Simulation summary

AlCpCl2 adsorbed on Al/Ir-terminated IrAl(110) was studied in optB88-vdW//rev-vdW-DF2 (remark: the same calculation in rev-vdW-DF2 missed its lab check on binding energies), where its ΔG$_{ads}$ (harmonic approximation, 200 °C, 10 Pa) equals -1.41 eV, its ΔG$_{ads}$ (harmonic approximation, 300 °C, 10 Pa) equals -1.10 eV and its ΔG$_{ads}$ (harmonic approximation, 400 °C, 10 Pa) equals -0.79 eV.
the gas-phase dissociative ionization e⁻ + WSF2 → WF2⁺ + S + 2 e⁻ was studied in B2GP-PLYP-D3(BJ)//ωB97X-D3(BJ) (remark: not checked against measurements), where its thermodynamic threshold energy at 0 K equals 14.05 eV.